DFT results

MoAl₅ in C2/c, no. 15, Sn-for-Al substitution (next to 10 Al and 2 Mo), 1 in every 30 substituted by r²SCAN -> substitution energy 1.6 eV